At the SCAN level, Mg4Ge3Se5Te2 (space group R3m) (-3% biaxial strain in the (0001) plane) shows a hole mass (harmonic mean over directions) of 1.055 m_e, an energy relative to the unstrained cell of 16.34 meV/atom and a mean in-plane stress, positive in tension of -3.950 GPa.
According to rev-vdW-DF2, SiTe (space group Cmc21) (+1.5% uniaxial strain along [001], other dimensions held) (remark: doubtful) has a hole mass (harmonic mean over directions) of 0.350 m_e.
At the r2SCAN+D3(BJ) level, C14H10B2Cl4O4 (space group P-1) (remark: doubtful) shows a hole mass (harmonic mean over directions) of 3.690 m_e.
At the GGA-PBEsol level, YNiSb (space group F-43m) (-1.6% biaxial strain in the (001) plane) (remark: doubtful: the gap is so narrow that the bands may be inverted) shows a hole mass (harmonic mean over directions) of 0.261 m_e.